Simulation summary

SnSSe [No. 9] (+1.6% uniaxial strain along [010]) was studied in DFT (PBEsol), where its elastic strain energy equals 0.102 meV atom⁻¹ and its uniaxial stress σ (positive in tension) equals 0.103 GPa.
Within DFT (PBEsol), InGa5N6 [No. 8] (+3% uniaxial strain along [100]) is found to have an electron effective mass of 0.13 m₀.